Computed values

Rh(C2H4)2(acac) adsorbed on Rh(211) precovered with 5.6 Al per nm², 1.78 nm² cell, acac: acetylacetonate by rev-vdW-DF2 (remark: it may split as it lands) -> d(Rh–O) in the adsorbate 2.25 Å